Computed values

At the r2SCAN level, AlSiO$_3$(OH) phase Egg (temperature: 600 K) shows a median MFP of heat-carrying phonons of 9.5 nm, a thermal-conductivity-weighted median phonon group velocity of 5.4 km s⁻¹ and a τ$_{median}$ of heat-conducting phonons of 1.5 ps.
At the r2SCAN level, magnesium pyrovanadate [C2/m] shows a ΔH$_f$ of -2.77 eV/atom. Experiment gives Mg2V2O7 (phase not stated) a formation enthalpy of -2836 kJ/mol (298 K).